Computed values

YSiBO5 in P31 by DFT-r2SCAN (remark: signs depend on the cell's orientation) -> r22 (electronic contribution) 0.16 pm/V, r11 (electronic contribution) -0.32 pm/V, r51 (electronic contribution) 0.15 pm/V, r41 (electronic contribution) 0.00 pm/V, r33 (electronic contribution) -0.31 pm/V, r13 (electronic contribution) 0.16 pm/V